Computed values

[DFT-HSE06] Be₄CN in R3̄m: calculated energy band gap = 0.2 eV
[DFT-r2SCAN] V₄As₃ in Cmcm, without spin polarization: calculated energy band gap = 0.0 eV
[r2SCAN+rVV10] Bi2MoO5 in Cmmm: calculated energy band gap = 0.0 eV
[DFT-HSE06] Mg₂FeScMo₂O₈ in Pmma: calculated energy band gap = 1.7 eV
[DFT-r2SCAN] Cs₃BI₆ in P3: calculated energy band gap = 3.2 eV
[r2SCAN+rVV10] AgGa2As in P4/mmm: calculated energy band gap = 0.0 eV
[DFT-HSE06] lead(II) molybdate in P2/c: calculated energy band gap = 2.9 eV
[DFT-HSE06] yttrium orthoaluminate in Imma: calculated energy band gap = 6.0 eV
[DFT-r2SCAN] BaSrY₂S₅ in C2/m: calculated energy band gap = 1.8 eV
[DFT-HSE06] ZnBeSe2 in I-42d: calculated energy band gap = 3.6 eV
[r2SCAN+rVV10] InHfTe₃ in C2/m: calculated energy band gap = 0.0 eV
[r2SCAN+rVV10] K₂SeI₆ in I4/m: calculated energy band gap = 1.4 eV
[DFT-HSE06] LaMn₃AlN₄ in P4₂/m: calculated energy band gap = 0.9 eV
[DFT-r2SCAN] Cu2Hf2O5 in P21/c: calculated energy band gap = 1.3 eV
[HSE06 with spin-orbit coupling] TiNb₂O₆ in P4₂/mnm: calculated energy band gap = 0.7 eV
[DFT-r2SCAN] Al₃Si in P4/mmm: calculated energy band gap = 0.0 eV